DFT results

According to DFT-HSE06, the (110) surface plane of tetragonal Ir4Co intermetallic (I4/m, #87) (slab thickness = 8.4 Å) (remark: doubtful) has a work function φ of 5.2 eV.
At the HSEsol level, an orthorhombic CN(010) slab (Pnnm, #58) (slab thickness = 15.8 Å) (remark: doubtful) shows a work function φ of 4.3 eV.
At the DFT-PBEsol level, the (100) surface plane of tetragonal TiRhCu2 intermetallic (I4/mmm, #139) (slab thickness = 7.1 Å) shows a work function φ of 4.5 eV.
At the DFT-r2SCAN level, a (100) film of LaSnO (about 10 Å thick (on the ordered crystal's own axes)) (remark: doubtful) shows a work function φ of 2.8 eV.
At the DFT-r2SCAN level, the (001) surface of MgTaGe (P4/nmm) (14.0 Å film) shows a work function φ of 3.9 eV.
At the DFT-HSE06 level, a slab model of the (100) surface of BaPtAuBi2 intermetallic (approximately 10 Å thick, indexed in the unit cell of the ordered structure) shows a work function φ of 3.7 eV.
According to DFT-r2SCAN, the (311) surface plane of damiaoite (PtIn2) (slab thickness = 5.8 Å) has a work function φ of 4.4 eV.
According to DFT-PBEsol, Sn substituting for Al (6-fold site) in a sheet of Al2S3 (1 in 8) has a work function φ of 5.0 eV.
At the DFT (LDA) level, the (11-20) surface of IrCo (P-6m2) (4.0 Å film) shows a work function φ of 5.0 eV.
According to DFT-HSE06, a slab model of the (100) surface of BaCoSi2 (barium cobalt silicide) (ca. 10 Å thick, in the ordered crystal's own setting, outermost Ba sites occupied by Ca) has a work function φ of 3.8 eV.
According to HISS, the (110) surface plane of cubic Co3Al intermetallic (Fm-3m, #225) (slab thickness = 4.0 Å) (remark: doubtful) has a work function φ of 4.3 eV.
According to DFT-r2SCAN, the (100) surface plane of monoclinic Fe2Ir5Ni2 intermetallic (C2/m, #12) (slab thickness = 10.5 Å) (remark: not the ground state) has a work function φ of 4.9 eV.
At the DFT-HSE06 level, the (100) surface plane of orthorhombic BaNiGe (barium nickel germanide) (Pnma, #62) (slab thickness = 11.7 Å) shows a work function φ of 2.6 eV.
At the DFT-PBEsol level, the (001) surface plane of orthorhombic MoNiSi (molybdenum nickel silicide) (Pnma, #62) (slab thickness = 10.4 Å) shows a work function φ of 4.5 eV.
At the DFT-HSE06 level, a (10-10) film of MgAl2B6 (about 14 Å thick ({11-20} on the underlying hexagonal axes)) (remark: doubtful) shows a work function φ of 5.1 eV.
At the r2SCAN+rVV10 level, the (110) surface of NiAl5 (P4/mmm) (3.9 Å film) shows a work function φ of 4.6 eV.
According to HSEsol+SOC, a slab model of the (0001) surface of Ni2AgIn2 intermetallic (approximately 10 Å thick, indexed in the unit cell of the ordered structure) has a work function φ of 4.2 eV.
At the TASK level, the (11-20) surface plane of hexagonal CaHg2 intermetallic (P6/mmm, #191) (slab thickness = 9.8 Å) shows a work function φ of 3.3 eV.
At the DFT-r2SCAN level, a monoclinic RhAsP(001) slab (P21/c, #14) (slab thickness = 11.0 Å) shows a work function φ of 5.0 eV.
According to DFT-HSE06, the (001) surface of Ti8In (I4/mmm) (3.9 Å film) has a work function φ of 3.6 eV.
According to DFT-HSE06, the (010) surface plane of monoclinic CuInGa3 intermetallic (P21/m, #11) (slab thickness = 7.8 Å) has a work function φ of 4.2 eV.
According to DFT-r2SCAN, the (0001) surface of Nb2V3Mo2 (R-3m) (18.7 Å film) has a work function φ of 3.8 eV.
According to r2SCAN+SOC, a cubic platinum digermanide(311) slab (Fm-3m, #225) (slab thickness = 9.0 Å) has a work function φ of 4.8 eV.
At the r2SCAN+rVV10 level, an atomically thin sheet of monoclinic PbCdSn2S4 (lead cadmium tin sulfide) (Pm, #6) (N = 2 layers) (remark: doubtful) shows a work function φ of 2.9 eV.